Calculated properties

monoclinic Co₃La₈Ni₂ in No. 12 by DFT (r2SCAN) → lanthanum 5d occupation number per atom 2.2, centre of gravity of the occupied La 5d states with respect to the Fermi energy -1.73 eV, lanthanum 4f occupation number per atom 0.2, centre of gravity of the occupied La 4f states with respect to the Fermi energy -1.48 eV, cobalt 3d occupation number per atom 8.0, centre of gravity of the occupied Co 3d states with respect to the Fermi energy -1.58 eV
tetragonal NiP₂Si in No. 115 by DFT (r2SCAN) → average volume per atom 16.7 Å^3/atom
WCrIr6 in P4/mmm by DFT (r2SCAN) → size of the spin moment per tungsten atom with spin-orbit interaction included 0.18 Bohr magnetons, size of the spin moment per chromium atom with spin-orbit interaction included 2.64 Bohr magnetons, net spin moment with SOC 2.20 μB per formula unit
tetragonal As₅AtBa₈ in No. 82 by r2SCAN+rVV10 → heat of formation -1.46 eV atom⁻¹